DFT results

r2SCAN gives Au4Mg3 [I4/mmm, #139] an average Bader volume of Mg of 5.6 Å^3 and an average Bader volume of Au of 26.4 Å^3. HSE06 gives LaSeO4F [C2/m, #12] a calculated min. direct gap of 6.42 eV and a calculated band gap with SOC of 6.43 eV.